{"compound": "NiAs-type magnesium monosulfide", "measured": "MgS (rock salt, Fm-3m): static permittivity = 11", "method": "r2SCAN+D4", "static dielectric constant κ": 13}
{"compound": "Al₅As₄Sb", "space_group": "I4̄m2, tetragonal", "method": "DFT-PBEsol", "remark": "doubtful", "static dielectric constant κ": 12}
{"compound": "SrNiSeO6", "space_group": "P312", "system": "at 2 GPa", "method": "SG4", "remark": "doubtful", "static dielectric constant κ": 11}
{"compound": "RbSiH₂", "space_group": "C2, monoclinic", "method": "DFT-r2SCAN", "static dielectric constant κ": 5}